Computed values

Task: estimate the rev-vdW-DF2 result for the H-transfer step from adsorbed CHNC(CH3)NC to the Ru(0001) surface, CHNC(CH3)NC* → CNC(CH3)NC* + H*.
Answer: C–H distance in the transition state, breaking bond 1.50 Å, absolute value of the transition-state imaginary frequency, frozen slab 703 cm^-1, net Bader charge on the adsorbate in the activated complex -1.05 e and zero-point energy correction to the forward activation energy -0.14 eV

Task: estimate the rev-vdW-DF2 result for the dissociation of adsorbed CHCH$_2$CCCHCHC into adsorbed CHCHCCCHCHC and H on Ir(211).
Answer: C–H distance in the transition state, breaking bond 1.63 Å, absolute value of the transition-state imaginary frequency, frozen slab 816 cm^-1, net Bader charge on the adsorbate in the activated complex -0.75 e and zero-point energy correction to the forward activation energy -0.17 eV